First-principles data

Sn8AgCo (space group C222, orthorhombic); GGA-PBEsol; density: 7.984 g/cm^3; mean nearest-neighbour (NN) spacing: 2.682 Å; lattice constant a: 6.419 Å; lattice parameter b: 11.38 Å; c: 6.356 Å; mean distance between the silver site and the 8 closest atoms: 2.877 Å
CuMgO2 (space group Cm, monoclinic); GGA-PBE; density: 4.138 g/cm^3; mean nearest-neighbour (NN) spacing: 1.965 Å; lattice constant a: 10.42 Å; lattice parameter b: 6.533 Å; c: 7.679 Å; conventional unit cell angle β: 132.6 degrees
Se (space group Pbam); GGA-PBE; density: 5.108 g/cm^3; mean nearest-neighbour (NN) spacing: 2.374 Å; lattice constant a: 4.428 Å; lattice parameter b: 8.281 Å; c: 2.801 Å; mean distance between the selenium site and the 6 closest atoms: 2.969 Å; vs measured: Se (α, blue, hexagonal, P3121): density = 4.79 g/cm³ (293 K)
HgSrBaSb2 (space group P3m1, trigonal); GGA-PBEsol; density: 6.435 g/cm^3; mean nearest-neighbour (NN) spacing: 3.166 Å; lattice constant a: 4.882 Å; c: 8.365 Å; mean first-shell distance at the Sb site: 3.235 Å
rock-salt LiBr (space group Fm-3m); GGA-PBEsol; density: 3.650 g/cm^3; mean nearest-neighbour (NN) spacing: 2.703 Å; lattice constant a: 5.407 Å; mean distance between the bromine site and the 6 closest atoms: 2.703 Å; vs measured: density = 3464 kg/m³ (298 K), a = 5.501 Å (298 K)
NbTaHf2C4 (space group Imm2, orthorhombic); GGA-PBE; density: 11.91 g/cm^3; mean nearest-neighbour (NN) spacing: 2.259 Å; lattice constant a: 4.556 Å; lattice parameter b: 4.556 Å; c: 18.24 Å
CSi2 (space group P3m1); GGA-PBE; density: 2.931 g/cm^3; mean nearest-neighbour (NN) spacing: 1.970 Å; lattice constant a: 3.215 Å; c: 8.630 Å; mean distance between the carbon site and the 4 closest atoms: 1.936 Å
Rb2AgInCl6 double perovskite (space group Fm-3m); r²SCAN; density: 3.574 g/cm^3; mean nearest-neighbour (NN) spacing: 2.771 Å; lattice constant a: 10.41 Å; mean distance between the indium site and the 6 closest atoms: 2.525 Å